Compound; Symmetry; System; Theory; Remark; Result
Mn5Sn3; P63/mcm; (0001) surface; RPBE; on (0001), next to Mn; "dissociative adsorption barrier of gas-phase H2 (RPBE) 0.279 eV; transition-state energy ETS for dissociative adsorption of H2 with the RPBE functional 0.28 eV; RPBE energy of H2 fragments coadsorbed on neighboring sites -0.54 eV"
CoCu3Al6(11-20) surface; P3m1; -; RPBE; on (11−20), nearest to Co; dissociative adsorption barrier of gas-phase H2 (RPBE) 0.21 eV
Nb2S(001) surface; C2/m; -; RPBE; on (001), next to Nb; "dissociative adsorption barrier of gas-phase H2 (RPBE) 0.34 eV; ΔE‡(H2* dissociation, RPBE) 0.49 eV; transition-state energy ETS for dissociative adsorption of H2 with the RPBE functional 0.34 eV; RPBE energy of H2 fragments coadsorbed on neighboring sites 0.22 eV"
LaIn3; Pm-3m; (111) surface; RPBE; on (111), next to In and La; "dissociative adsorption barrier of gas-phase H2 (RPBE) 0.609 eV; ΔE‡(H2* dissociation, RPBE) 0.68 eV; transition-state energy ETS for dissociative adsorption of H2 with the RPBE functional 0.61 eV; RPBE energy of H2 fragments coadsorbed on neighboring sites 0.27 eV"
BaPt2SnSb; P21/m; (100) surface; RPBE; on (100), next to Pt; "dissociative adsorption barrier of gas-phase H2 (RPBE) 0.49 eV; transition-state energy ETS for dissociative adsorption of H2 with the RPBE functional 0.49 eV; RPBE energy of H2 fragments coadsorbed on neighboring sites 0.21 eV"
Hf3Cu4Si4(121) surface; Immm; -; RPBE; on (121), next to Hf and Si; "dissociative adsorption barrier of gas-phase H2 (RPBE) 0.21 eV; ΔE‡(H2* dissociation, RPBE) 0.46 eV; transition-state energy ETS for dissociative adsorption of H2 with the RPBE functional 0.21 eV"
TmPtGa5(112) surface; P4/mmm; -; RPBE; on (112), nearest to Pt; dissociative adsorption barrier of gas-phase H2 (RPBE) 0.487 eV
Er2CO(10-14) surface; R-3m; -; RPBE; on (10−14), next to C and Er; "dissociative adsorption barrier of gas-phase H2 (RPBE) 0.24 eV; transition-state energy ETS for dissociative adsorption of H2 with the RPBE functional 0.24 eV; RPBE energy of H2 fragments coadsorbed on neighboring sites -0.78 eV"
NiIrGe2(101) surface; Pmn2_1; -; RPBE; on the second side of (101), next to Ir and Ni; "dissociative adsorption barrier of gas-phase H2 (RPBE) 0.29 eV; transition-state energy ETS for dissociative adsorption of H2 with the RPBE functional 0.29 eV; RPBE energy of H2 fragments coadsorbed on neighboring sites 0.24 eV"
Pd6Ag3Sb(311) surface; C2/m; -; RPBE; on (311), next to Pd; "dissociative adsorption barrier of gas-phase H2 (RPBE) 0.09 eV; transition-state energy ETS for dissociative adsorption of H2 with the RPBE functional 0.09 eV; RPBE energy of H2 fragments coadsorbed on neighboring sites -0.52 eV"
Ti2Si3; Pmmn; (112) surface; RPBE; on (112), next to Ti; "dissociative adsorption barrier of gas-phase H2 (RPBE) 0.27 eV; ΔE‡(H2* dissociation, RPBE) 0.49 eV; transition-state energy ETS for dissociative adsorption of H2 with the RPBE functional 0.27 eV"
ScMg2Ni(001) surface; I4/mmm; -; RPBE; on the ScMg side of (001), next to Sc; "dissociative adsorption barrier of gas-phase H2 (RPBE) 0.322 eV; transition-state energy ETS for dissociative adsorption of H2 with the RPBE functional 0.32 eV"
Sc2TiN3(001) surface; I4/mmm; -; RPBE; on (001), next to N and Sc; "dissociative adsorption barrier of gas-phase H2 (RPBE) 0.851 eV; transition-state energy ETS for dissociative adsorption of H2 with the RPBE functional 0.85 eV; RPBE energy of H2 fragments coadsorbed on neighboring sites 0.82 eV"
Zr2PtSi2(121) surface; Immm; -; RPBE; on (121), next to Pt and Zr; "dissociative adsorption barrier of gas-phase H2 (RPBE) 0.18 eV; ΔE‡(H2* dissociation, RPBE) 0.36 eV; transition-state energy ETS for dissociative adsorption of H2 with the RPBE functional 0.18 eV"
Pt5Se8(100) surface; F-43m; -; RPBE; on (100), next to Pt; "dissociative adsorption barrier of gas-phase H2 (RPBE) 0.72 eV; transition-state energy ETS for dissociative adsorption of H2 with the RPBE functional 0.72 eV"
ErPd2Si2(112) surface; I4/mmm; -; RPBE; on (112), next to Pd; "dissociative adsorption barrier of gas-phase H2 (RPBE) 0.51 eV; transition-state energy ETS for dissociative adsorption of H2 with the RPBE functional 0.51 eV"